{"formula": "BaSi7P10", "sg": "P1", "case": "+0.8% biaxial strain in the (001) plane", "xc": "DFT-r2SCAN", "strain energy [meV/atom]": 1.120, "average in-plane stress (tensile positive) [GPa]": 1.129}